1. ordered TiGe₀.₅Si₀.₅ (#11), (100) surface plane, top layer TiSi, then Ge: DFT (r2SCAN) work function 4.12 eV
2. V2O5 (C2/m), (311) surface, ending in O over V and O: DFT (r2SCAN) outer atoms move out from slab middle (O) 0.11 Å